{"formula": "SiO₂ (amorphous, F coverage 4.1 nm⁻²)", "case": "etch step (*O)SiF3 + CHF3(g) → *OCHF2 + SiF4(g) (CHF3 breaking the last Si-O back bond; once the site has reacted with 2 HF), Si site with initial Si-F bond lengths of 1.56, 1.57 and 1.57 Å and Si-O of 1.60 Å, cleavage of the 1.60 Å bond, 1.45 nm² surface cell", "xc": "transition-state theory on HSE06-D3(BJ)//r²SCAN+rVV10 with a CCSD(T) cluster correction", "remark": "r2SCAN+rVV10 missed its lab check on barriers; a lower path may exist; one patch of a glass that a learned potential made; one site of one small amorphous model; the surface is metastable, as it has a lower form", "log10 reaction rate (s⁻¹ per free site, from gas, 1 Torr, 25 °C)": -52.3, "log10 reaction rate (s⁻¹ per free site, from gas, 1 Torr, 250 °C)": -29.5, "log10 reaction rate (s⁻¹ per free site, from gas, 1 Torr, 600 °C)": -17.1, "log10 of the rate constant in s⁻¹ for reaction from the adsorbed state at 25 °C": -45.4, "log10 of the rate constant in s⁻¹ for reaction from the adsorbed state at 250 °C": -21.2, "log10 of the rate constant in s⁻¹ for reaction from the adsorbed state at 600 °C": -8.3}